First-principles data

When Ag2AsOF5 [Imm2] is calculated with r²SCAN shifted to the HSE06 gap, the refractive index for 589 nm light polarised parallel to the a-axis is 1.53, the refractive index for 589 nm light polarised parallel to the b-axis is 1.57 and the refractive index nc at 589 nm is 1.57. When Tl6Ge2O7 [P-3] is calculated with r²SCAN shifted to the HSE06 gap, the n(E ⊥ c) at 589 nm is 2.23 and the refractive index nc at 589 nm is 2.21. We ran r²SCAN shifted to the HSE06 gap on Na2Sr3PbO6 [C2/m] and found that its index of refraction for 589 nm light polarized perpendicular to the bc-plane is 2.05, its refractive index for 589 nm light polarised parallel to the b-axis is 2.06 and its refractive index nc at 589 nm is 2.06. When C3H7CoNO7 [P212121] is calculated with r²SCAN+U+rVV10 shifted to the HSE06 gap, the refractive index for 589 nm light polarised parallel to the a-axis is 1.60, the refractive index for 589 nm light polarised parallel to the b-axis is 1.60 and the refractive index nc at 589 nm is 1.56.